formula & space group & functional & ΔEf [eV atom⁻¹] \\
\hline
NbW5Mo & #42 & DFT-HSE06 & -0.02 \\